First-principles data

According to HSE06 hybrid DFT, orthorhombic Pt5NiCu6 (Immm, #71) (remark: doubtful: it includes the strain energy of another functional's geometry) has an energy of formation of -0.1 eV/atom.
At the DFT (PBEsol) level, the neutral hydrogen interstitial in hexagonal HfZrCTe (P63mc, #186) (simulation box of 32 atoms) shows a density of states within about 0.4 eV of the Fermi level of 0.276 states/eV per atom.
According to r2SCAN meta-GGA, orthorhombic Sr2Ir5Ge4 (Fmmm, #69) has a lattice constant a of 5.741 Å, a lattice constant b of 10.06 Å and a lattice constant c of 14.51 Å.
At the r2SCAN meta-GGA level, tetragonal Pt4Pd4Zn (I4/mmm, #139) shows a lattice constant a of 8.268 Å, a lattice constant c of 3.936 Å, a density of 15.70 g/cm³, a mean distance to the nearest neighbour of 2.719 Å and a shortest distance between two atoms of 2.712 Å.
According to SOGGA, tungsten replacing hafnium in rhombohedral ordered HfAs0.5P0.5 (R-3m, #166) (1/32 substitution) has a substitution energy of 2.9 eV.
At the WC level, a hexagonal AgGa3Al(10-10) slab (P63mc, #186) (film thickness 7.7 Å) shows a calculated band gap of 0.0 eV.
According to DFT (PBEsol), manganese replacing chromium (14-fold site) in orthorhombic V4MoCr3 (Pmmm, #47) (1/12 substitution) has a density of states within about 0.4 eV of the Fermi level of 0.899 states/eV per atom.
At the HSE06 hybrid DFT level, monoclinic SrAu8Ag3 (Cm, #8) shows an energy of formation of -0.2 eV/atom.
At the r²SCAN+rVV10 level, P substituting for O (site 2 of 2) in Y3ScO6 (R-3) (1 in 24) shows a net spin moment of the cell of 1 μB and a largest spin moment on one atom of 0.516 μB.
At the r²SCAN+D4 level, tetragonal Ag2InBS4 (I-4, #82) shows a calculated band gap of 1.5 eV.
According to r2SCAN meta-GGA, a neutral palladium vacancy (12-fold site) in tetragonal VPd5As (P4/mmm, #123) (simulation box of 28 atoms) has a density of states within about 0.4 eV of the Fermi level of 0.551 states/eV per atom, a spin polarisation near the Fermi level of 50.21 % and a largest spin moment on one atom of 1.986 μB.
According to r2SCAN meta-GGA, monoclinic Pt3Si has a shortest distance between two atoms of 2.341 Å.
At the r²SCAN+rVV10 level, an orthorhombic Ta2Ti3C5(010) slab (Immm, #71) (film thickness 8.7 Å) shows a work function of 3.9 eV.
According to PET-OMat-S (machine-learned potential), neutral antisite hafnium on the bismuth sublattice in trigonal Hf3Zr3ZnBi2 (P31m, #157) (27-atom supercell, referenced to the pure elements) has a defect formation energy of 2.1 eV.
According to r²SCAN+SOC, a neutral Bi interstitial in Pd3Bi2S2 (I213) (28-atom cell, from the pure elements) (remark: doubtful: it includes the strain energy of another functional's geometry) has a defect formation energy of 3.0 eV.
According to r2SCAN meta-GGA, neutral antisite carbon on the nitrogen sublattice in rhombohedral ZnCN2 (R-3m, #166) (32-atom supercell, referenced to the pure elements) (remark: doubtful) has a defect formation energy of 3.1 eV.
At the SOGGA11 level, cubic Cu3BiO4 (Pm-3n, #223) shows a density of states within about 0.4 eV of the Fermi level of 0.448 states/eV per atom.
At the r2SCAN meta-GGA level, orthorhombic TiV2C (Cmcm, #63) shows an energy of formation of -0.5 eV/atom.
At the r²SCAN+D3(BJ) level, a neutral Zn-on-Te antisite in CaZnTeO5 (C2/c) (32-atom cell) (remark: doubtful: the cell isn't fully relaxed) shows a calculated widest gap near the Fermi level of 2.056 eV and a calculated gap between filled and empty levels of 0.000 eV.
At the r2SCAN meta-GGA level, tetragonal Ca2CoPtN (P4/mmm, #123) shows a lattice constant a of 4.987 Å and a lattice constant c of 3.455 Å.
At the sX-LDA level, a film, in (100) orientation, of ordered Cd0.6Zn0.4S (slab thickness ca. 8 Å, Miller indices {110} in the underlying cubic lattice, Te substitution at the outermost S positions) shows an ionization energy of 5.4 eV.
At the DFT (PBEsol) level, a film, in (110) orientation, of LaPtAs (thickness t ≈ 7 Å (ordered-cell indices)) shows a work function of 3.6 eV.
At the GAM level, bismuth replacing selenium (site 1 of 6) in triclinic MgCd2Se3 (P1, #1) (1/12 substitution) (remark: doubtful: the moment doesn't fit the electron count, so bands are partly filled on this k-mesh) shows a calculated gap between filled and empty levels of 0.000 eV.
At the r2SCAN meta-GGA level, the (010) surface of MgCdS2 (Pmmn) (15.9 Å film) shows a calculated smallest direct gap of 1.930 eV.
According to r2SCAN meta-GGA, boron replacing nitrogen (next to 4 Hf and 2 Zr) in tetragonal Hf2ZrTiN4 (P4/mmm, #123) (1/16 substitution) has a lattice constant a of 4.505 Å, a lattice constant c of 4.506 Å, a mean distance from the doped site to its 6 nearest neighbours of 2.246 Å and a change in volume per atom of 1.371 %.
At the r2SCAN meta-GGA level, a neutral F vacancy in BaSrCu2S2F2 (P4mm) (32-atom cell) shows a largest spin moment on one atom of 0.041 μB.
According to sX-LDA, a tetragonal InAl2P2Sb(100) slab (I-4m2, #119) (film thickness 8.2 Å) has an electron affinity of 4.2 eV.
According to r2SCAN meta-GGA, hexagonal MgYZn (P-62m, #189) has an energy of formation of -0.3 eV/atom.
At the r²SCAN+SOC level, Sb substituting for Te (site 4 of 4) in HfZr3Se4Te4 (Cm) (12.5% Sb) shows a density of states within about 0.4 eV of the Fermi level of 0.224 states/eV per atom.
According to HSE12, a 2D sheet of monoclinic InGaSe3 (P21/m, #11) (2L) has an ionization energy of 6.8 eV.
According to DFT (PBEsol), a monoclinic Zr2CoGa(010) slab (P21/m, #11) (film thickness 3.7 Å) has a calculated band gap of 0.0 eV.
According to HSE06 hybrid DFT, the (100) surface of HfNb2VC4 (I4/mmm) (8.9 Å film) has a density of states within about 0.2 eV of the Fermi level of 0.233 states/eV per atom.